Simulation summary

rev-vdW-DF2 gives MoO2F2 adsorbed on Mo(110) precovered with 10.7 CO per nm² (1.12 nm² cell) a shortest bond from adsorbate Mo to surface Mo of 2.86 Å, a shortest bond from adsorbate O to surface Mo of 2.04 Å, a longest Mo-F bond length within the adsorbate of 1.86 Å and a longest Mo-O bond length within the adsorbate of 2.06 Å.